First-principles data

When Ti on Ge's site in diamond-cubic Ge (Fd-3m) (net spin 0 μB at charge 0 and 1 μB at charge -1) is calculated with HISS (remark: such barriers missed their lab check, and real ones can be far lower), the Eb,p (classical, CC diagram, q = -1 before capture) is 0.42 eV and the ΔEb for h⁺ capture (Marcus), initial charge state -1 is 0.45 eV.

When a C-on-Si substitution next to the Na interstitial (C_{Si}–Naᵢ) in quartz (SiO₂) (P3₂21) (charge +1, C1 symmetry, local vibrational mode: the highest of 5, in a phonon gap) is calculated with r2SCAN, the fractional contribution to the mode kinetic energy from an O atom in the neighbourhood of the defect is 0.30, the kinetic energy distribution (KED) fraction for the C atom in the defect is 0.18, the squared amplitude of the normalised mass-weighted eigenvector on one O atom at a distance of 1.42 Å from the defect C is 0.09 and the squared amplitude of the normalised mass-weighted eigenvector on one O atom at a distance of 1.37 Å from the defect C is 0.03.